Computed values

Zr2HfSiO8 (I-42m), under 10 GPa pressure; hybrid DFT (HSE06); volume 10.2 Å³/atom
Cu4NiPd (P4/mmm); DFT (r2SCAN); density 9.778 g cm⁻³; ⟨dNN⟩ 2.487 angstrom; lattice parameter along the a axis 2.675 angstrom; unit-cell parameter c 9.954 angstrom; mean bond length between the Pd site and its 12 nearest neighbours 2.642 angstrom
Ga3Co4Ge (P4/mmm); hybrid DFT (HSE06) (remark: doubtful); volume 11.9 Å³/atom
ZrBaN2 (P4/nmm), under 12 GPa pressure; DFT-PBEsol; softest optical mode frequency at q = 0 (negative if unstable) 85.48 1/cm